Calculations on [TeF(OH)3(H2O)](aq) (five-coordinate, distorted square pyramid, S = 0) with ωB97M-V/SMD//B3LYP-D4 with no outer waters yield a WBO(Te–F) of 0.39, a lowest Te–OH Wiberg bond index of 0.62, a largest Te–hydroxide Wiberg bond order of 0.74 and a Wiberg bond order between Te and coordinated water of 0.09.